First-principles data

## cubic GaAs, oxygen at the arsenic position paired with silicon at the arsenic position (O_As–Si_As), charge -1, spin 1/2, about C1 symmetry, nucleus: As with 4 Ga at 2.44 to 2.47 Å, 2.47 Å from the atom with the most spin
DD-PBE0 on HSE06 geometries results
remark: this charge is never the stable one; the sign means little, as η is near 1
quadrupole coupling eQVzz/h of ⁷⁵As: -17.0 MHz